[GW (G₀W₀@r2SCAN)] langasite-type Al3Ca3NbO14Si2: computed least direct gap = 6.66 eV, quasiparticle weight at valence top = 0.78, quasiparticle weight at conduction bottom = 0.80, computed band gap with spin-orbit coupling = 6.66 eV, computed least direct gap with spin-orbit coupling = 6.66 eV
[HSE06] SrCaNBr (space group R3m): computed least direct gap = 3.23 eV, computed band gap with spin-orbit coupling = 3.22 eV